Al<sub>2</sub>GaO<sub>6</sub>Sc (R3) | DFT (PBEsol) | incompressibility: 217 GPa
AlNO<sub>2</sub>Zn<sub>2</sub> (Cmc2<sub>1</sub>) | MACE-MPA-0 (machine-learned potential) | incompressibility: 138 GPa
Fe5Co3B8 (Pmm2) | DFT (PBEsol) | incompressibility: 311 GPa
AgSnBi (I4mm) | PET-OMAD-S (machine-learned potential) | incompressibility: 61 GPa
KNa2P (Fm-3m) | PET-OMat-S (machine-learned potential) | incompressibility: 22 GPa
Pd9GaSn2 (P4/mmm) | optB88-vdW | incompressibility: 144 GPa
rock-salt zinc(II) selenide | r2SCAN meta-GGA | incompressibility: 81 GPa; vs experimental value: ZnSe (zincblende, F-43m): bulk modulus 62 GPa (ultrasonic)
GeSnTe<sub>4</sub> (I-4) | PET-MAD-S 1.6+D3(BJ) (machine-learned potential) | incompressibility: 19 GPa
Sc4CSe3 (Cmmm) | DFT (PBEsol) | incompressibility: 102 GPa
AgAs<sub>2</sub>CuGa<sub>4</sub>Te<sub>4</sub> (C222) | optPBE-vdW | incompressibility: 47 GPa
Cu<sub>4</sub>Se<sub>3</sub>Si<sub>2</sub>Te<sub>3</sub> (P1) | PET-OMAD-S (machine-learned potential) | incompressibility: 64 GPa
Cr<sub>2</sub>GeS<sub>5</sub>SeV (P1) | MACE-MPA-0 (machine-learned potential) | incompressibility: 67 GPa
AsIn<sub>3</sub>P<sub>2</sub> (C2) | DFT (PBEsol) | incompressibility: 63 GPa
AuCsSeTe<sub>2</sub> (C2/c) | DFT (PBEsol) | incompressibility: 16 GPa
Al<sub>5</sub>Co<sub>4</sub>Nb (P4/mmm) | MACE-MPA-0 (machine-learned potential) | incompressibility: 187 GPa
Ag3Cu2Al2 (R3m) | PET-MAD-S 1.6 (machine-learned potential) | incompressibility: 99 GPa